First-principles data

Formula & Space group & System & Functional & Remark & Result \\
\hline
regular O atom near the a-HfO$_{2}$/a-In$_{2}$O$_{3}$ interface & - & 0.5 Å into the amorphous In2O3 from interface 2, total charge +1, reaction: O-H → H on another O, sought towards the channel's middle & r2SCAN + transition-state theory with a kT/h prefactor & one path at one site in one model; not checked against measurements & lg(k$_{f}$/s⁻¹), ZPE-corrected, at 125 °C 9.8; lg(k$_{f}$/s⁻¹), ZPE-corrected, at 400 °C 11.3 \\
pristine Ru(0001) & - & bis(ethylcyclopentadienyl)ruthenium adsorbed on a full inhibitor layer of diethyl disulfide (bound by Et2S2 → 2 C2H5S*; 2.5 per nm²), less one molecule per cell,, in-plane cell area 1.57 nm² & rev-vdW-DF2//r2SCAN+rVV10 & not checked against measurements & energy change on adsorption of the intact molecule (negative if bound) -0.97 eV \\
gaseous SiH3(SMe) & - & name: (methanethiolato)silane & ωB97M-V without VV10//ωB97X-D3(BJ) & not checked against measurements & mean static electronic polarizability volume α′ 9.43 Å³ \\
the aqueous oxidation of the Si-Ge bond of SiH(SiH3)2-GeH3 (a cluster model of SiGe) by H2O2 & - & 3 further explicit waters, etchant at 1 mol/L, multistep oxidation & r2SCAN-D4/SMD//B3LYP-D4 & this method missed its lab check; the change with temperature is unreliable; ωB97M-V's barriers for Ge and SiGe are far above those from measured etch rates & log10 of the per-bond transition state theory rate in s⁻¹ at 80 °C in 1 M etchant -2.9 \\
solid Ti(C13H15)(C7H7) (C13H15 has SMILES CC(C)(C)[c-]1ccc2ccccc21, C7H7 has SMILES C1=CC=C[CH-]C=C1) & - & molecular solid, P21/c, 4 f.u. per primitive cell, assumed isostructural with the zirconium analogue & rev-vdW-DF2 & this method missed its lab check on differences between like compounds; this functional's sublimation energies depend on the pseudopotentials & static sublimation energy without vibrational contributions 129.0 kJ/mol; Δ$_{sub}$H at 298 K (approximated by static Δ$_{sub}$E − 2RT) 124.0 kJ/mol; energy required to separate the crystal into isolated molecules frozen at their crystal geometry 132.0 kJ/mol; ΔE$_{relax}$ (isolated molecule, crystal geometry → optimized geometry) -3.0 kJ/mol \\
F-43m InAs containing 5.6×10²⁰ cm⁻³ of Si_As defects (3.12% of As sites) & - & ordered neutral dopants, r2SCAN+rVV10 lattice parameters of the pristine host, spin-orbit coupling neglected & r2SCAN & not checked against measurements & Fermi energy below the valence band edge for jellium doping of the pure host to the same hole density 0.181 eV \\
amorphous Si$_{3}$N$_{4}$ with surface densities of 4.3 NH$_{2}$ and 4.3 NH per nm² & - & Hf(NO3)4 adsorbed on a full inhibitor layer of acetic acid (bound by AcOH + NH2* → C2H3O2* + NH3; 4.3 per nm²), less one molecule per cell,, 1.16 nm² periodic slab, gas held at 10 Pa & transition-state theory on rev-vdW-DF2//r2SCAN+rVV10 & not checked against measurements; one patch of a glass that a learned potential made; the slab has a lower form; with estimated vibrations & log10 θ$_{mol}$,eq (fractional, non-reactive) at 250 °C -6.3 \\
Al(111) slab, initially bare, with I surface coverage of 4.8 atoms per square nanometre & - & removal of one surface atom as AlI3(g), 0.83 nm² slab cell & r2SCAN+rVV10 & not checked against measurements; an upper bound & lowest-energy removal cost among the sites examined, any ligands taken off the surface 2.03 eV \\
OH-terminated m-ZrO$_{2}$($\bar{1}$11) (4.5 bridging OH nm⁻²) & - & Hf atom (bonded to 4 Cl, and to 2 O of the surface) of intact adsorbed HfCl4, 0.75 nm⁻² coverage & HSE06 ΔSCF on r2SCAN+rVV10 geometries & its lab check passed, but had no case like this; its calibration, in a metal, may not carry over; a bond of the surface opens; less sure for a transition metal in a compound & Hf 4f7/2 core-electron binding energy (CEBE) from the adsorbate-free substrate's vacuum level on a scale anchored to one measured line 21.76 eV \\
pair of neutral Ni and Ru atoms in vacuum & - & lowest of the calculated electronic states & scalar-relativistic r2SCAN & - & energy of the next electron configuration found above the lowest at 1 Å separation 0.89 eV; energy of the next electron configuration found above the lowest at 1.1 Å separation 0.87 eV; energy of the next electron configuration found above the lowest at 1.2 Å separation 0.92 eV; energy of the next electron configuration found above the lowest at 1.3 Å separation 0.89 eV; energy of the next electron configuration found above the lowest at 1.4 Å separation 0.76 eV; energy of the next electron configuration found above the lowest at 1.5 Å separation 0.18 eV \\
the gas-phase dissociative ionization e⁻ + TaCl5(AsH3) → TaCl4(AsH3) + Cl⁺ + 2 e⁻ & - & - & ωB97M-V//ωB97X-D3(BJ) & not checked against measurements & thermochemical threshold at 0 K 16.54 eV \\
zinc-blende Si$_{0.5}$Ge$_{0.5}$ & - & H$_{i}$-C$_{Si}$ complex, ordered alloy, spin-1/2 defect with charge 0, symmetry close to C_3v & DD-PBE0 on HSE06 geometries & - & spin population summed over all C atoms 0.06 electrons; spin population summed over all Ge atoms 0.60 electrons; spin population summed over all H atoms 0.12 electrons; spin population summed over all Si atoms 0.23 electrons \\
the gas-phase dissociative electron attachment e⁻ + BCl3(AsH3) → BCl3⁻ + AsH3 & - & - & PBE0-D3(BJ)//ωB97X-D3(BJ) & not checked against measurements & thermochemical threshold at 0 K -0.53 eV \\
IrAl & Pm$\bar{3}$m, cubic & free-standing 1.12 nm thick (111) film, thickness 13 atomic layers, two Al-terminated surfaces, T = 300 K, I ∥ [10$\bar{1}$] & PBEsol + non-self-consistent spin-orbit coupling on rescaled r2SCAN geometries & not checked against measurements & ballistic conductance per unit width at E − E$_{F}$ = -0.2 eV 8.15 G₀/nm; ballistic conductance per unit width at E − E$_{F}$ = -0.1 eV 7.60 G₀/nm; ballistic conductance per unit width at E − E$_{F}$ = +0.1 eV 7.31 G₀/nm; ballistic conductance per unit width at E − E$_{F}$ = +0.2 eV 6.50 G₀/nm \\
NH$_{2}$/H-terminated AlN(10$\bar{1}$0) (one NH$_{2}$ on each surface Al, one H on each surface N) & - & band of the N-H stretch of weakly hydrogen-bonded NH bonded to three Al (one mode per cell) at the reacting site before the step N-H* + Hf(NEtMe)4 → N-Hf(NEtMe)3* + HNEtMe, 0.9 nm² per periodic cell & PBEsol & - & band position (harmonic approximation) 3140 cm^-1 \\
a-InGaZnO (In:Ga:Zn = 1:1:4) & - & O atom (bonded to 4 Zn; 3.50 Å from the defect) at interstitial H (charge -1; as H on metal; nearest metals In at 1.8 Å, In at 2.0 Å, Zn at 3.0 Å, Zn at 3.0 Å and Zn at 3.2 Å) & HSE06 on r2SCAN geometries & such values missed their lab check; a learned potential made the glass; usually not the lowest form at this charge; includes a lasting rearrangement of the glass & ¹⁷O quadrupolar coupling constant C_Q 0.90 MHz \\
low-density amorphous structure of InGaZnO$_{4}$ at 4.75 grams per cubic centimetre & - & Zn atom (bonded to 4 O; 3.96 Å from the defect) at an O vacancy holding one H (charge +1; as H on metal; the missing O was bonded to 2 In and 1 Zn; nearest metals In at 1.7 Å, In at 2.4 Å, Ga at 3.1 Å, Zn at 3.3 Å and In at 3.6 Å) & LAK on r2SCAN geometries & such values missed their lab check; a learned potential made the glass & zinc-67 quadrupolar coupling C_Q 33.8 MHz \\
V_O near the HfO$_{2}$/Si(001) interface & - & 1.0 Å into the amorphous HfO2 from interface 2, the lower (001) face of Si against HfO2, at a site bonded to 1 Hf + 1 Si & HISS & one site in one model; a lower structure may be missing; the same calculation in HSE06 missed its lab check & thermodynamic charge-state transition energy (+2/+1) from the top of the silicon valence band 0.07 eV \\
La(OH)⁺ + OH⁻ channel in the electron-impact ion-pair dissociation of gas-phase La(OH)$_{2}$ & - & - & CCSD(T)//ωB97X-D3(BJ) & not checked against measurements & thermochemical threshold at 0 K 8.84 eV \\
pair of neutral Li and Au atoms in vacuum & - & lowest electronic state found, classical scattering, repulsive part of the potential, vs. center-of-mass energy & scalar-relativistic PBE0 & not checked against measurements & cross section for momentum transfer at an energy of 100 eV 2.21 Å²; cross section for momentum transfer at an energy of 300 eV 1.19 Å²; cross section for momentum transfer at an energy of 1000 eV 0.543 Å²; cross section for momentum transfer at an energy of 3000 eV 0.230 Å² \\
gas-phase reaction WCl3 → WCl2 + Cl & - & - & CCSD(T)//PBE0-D3(BJ) & a ground state's spin is unsure & enthalpy change for the reaction at 298 K 420.5 kJ/mol \\
gas-phase reaction Al(CH3CH(CH3)O)(CH3)2 + SiH3OH → Al(OSiH3)(CH3)2 + CH3CH(CH3)OH & - & second reactant: a molecular model of a lone silanol, in its smallest model; surface modeled: silica & ωB97X-D3(BJ) & - & length of the newly formed Al–O bond in the first product 1.70 Å; MBO(Al–O) for the new bond in the first product 1.10; Hirshfeld partial charge on the Al atom of the first product 0.65 e; length of the newly formed H–O bond in the second product 0.96 Å; Mayer bond order between the newly bonded H and O atoms in the second product 0.98 \\
gas-phase reaction RuBr2 → RuBr + Br & - & - & a collision-limit estimate on CCSD(T)//PBE0-D3(BJ) & not checked against measurements; spin-orbit coupling is treated only roughly; the program warned about an electronic state & log₁₀ of the upper-bound high-pressure-limit rate coefficient in s⁻¹ at 200 °C -21.9; log₁₀ of the upper-bound high-pressure-limit rate coefficient in s⁻¹ at 300 °C -15.2; log₁₀ of the upper-bound high-pressure-limit rate coefficient in s⁻¹ at 400 °C -10.5 \\
Ta-doped InGaZnO$_{4}$ (R3m, 11.1% of Ga sites substituted, 1.4×10²¹ cm⁻³) & - & layered Ga/Zn ordering, periodically repeated neutral impurities, r2SCAN lattice of the pure host crystal, spin-orbit coupling not included & r2SCAN & not checked against measurements & VBM shift upon doping, with host-core alignment -0.107 eV; VBM spectral weight 91 %; Ta character at the top of the valence band 0.2 %; ΔE$_{CBM}$ (doped minus undoped, host cores aligned) -0.032 eV; spectral weight retained by the conduction band edge 98 %; Ta-projected weight of the conduction-band edge 1.1 % \\
Si–Ge bond cleavage by aqueous OH⁻ in Si(OSiH$_{3}$)$_{2}$(GeH$_{3}$)-GeH$_{3}$ (a cluster model of SiGe beneath its native oxide) & - & explicit solvation by 3 further H2O, 1 mol dm⁻³ etchant, by an associative mechanism & r2SCAN-D4/SMD//B3LYP-D4 & this method missed its lab check & Gibbs free energy of the reactant complex relative to the separated reactants at 25 °C 32.9 kJ/mol; relative Gibbs energy of TS1 (Si-O bond forming and H transfer, 25 °C, separated reactants taken as zero) 31.6 kJ/mol; ΔG(INT1, adduct) at 25 °C relative to separated reactants -4.3 kJ/mol; G$_{rel}$ of intermediate 2 after bond scission and attachment of a new group to the center (25 °C, reference: separated reactants) -37.7 kJ/mol; relative Gibbs energy of the third transition state (hydrogen transfer, 25 °C, separated reactants = 0) -38.4 kJ/mol; Gibbs free energy change from the separated reactants to the product complex at 25 °C -114.5 kJ/mol \\
*CH$_{2}$CHCH → *CHCHCH + *H on the Hf/N-terminated HfN(100) facet & - & - & r2SCAN+rVV10//rev-vdW-DF2 & the same calculation in rev-vdW-DF2 missed its lab check; the program warned about an electronic state & reaction barrier measured from the adsorbed reactant 0.90 eV \\
pristine W(110) & - & reaction triazole → C2H2N3* + H* (by N-H scission; triazole = 1,2,4-triazole), 1.13 nm² periodic slab, gas held at 10 Pa & transition-state theory on r2SCAN+rVV10 & this method missed its lab check on sticking probabilities; with estimated vibrations & log10 of the pre-exponential factor for the reaction from the adsorbed state in s⁻¹ at 250 °C 14.5; log10 of the surface reaction rate constant relative to the adsorbed state, k in s⁻¹, T = 250 °C 3.1 \\
gas-phase dissociative electron attachment e⁻ + Si(SiMe3)F3 → SiF3 + SiMe3⁻ & - & - & ωB97M-V//ωB97X-D3(BJ) & not checked against measurements & thermochemical threshold at 0 K 2.91 eV \\
the gas-phase reaction SiF3(OtBu) → SiF3(OH) + Me2C=CH2 & - & - & transition-state theory on ωB97M-V//PBE0-D3(BJ) & not checked against measurements & log10 of the first-order rate coefficient at the high-pressure limit, in s⁻¹, at 200 °C -8.2; log10 of the first-order rate coefficient at the high-pressure limit, in s⁻¹, at 300 °C -4.2; log10 of the first-order rate coefficient at the high-pressure limit, in s⁻¹, at 400 °C -1.5 \\
H/Si(110) (H-capped everywhere but the reacting site) & - & band of the bend of SiH bonded to three Si (4 modes per cell) at the reacting site after the step Cl* + H* → HCl(g) (at two bonded surface atoms (Si-Cl and Si-H)), 1.3 nm² per periodic cell & rev-vdW-DF2 & the product may have lower forms & intensity-weighted mean harmonic frequency 603 cm^-1 \\
IrCl2 + Cl⁺ + 2e⁻ channel in the electron ionization of gas-phase IrCl3 & - & - & CCSD(T)//ωB97X-D3(BJ) & not checked against measurements & thermochemical threshold at 0 K 15.29 eV \\
surface reaction CH$_{3}$NC(CH$_{3}$)NCH(ads) + O(ads) → CH$_{3}$NC(CH$_{3}$)NC(ads) + OH(ads) on Cu(111) & - & - & optB88-vdW//rev-vdW-DF2 & not checked against measurements & energy of reaction with all species adsorbed separately -0.43 eV \\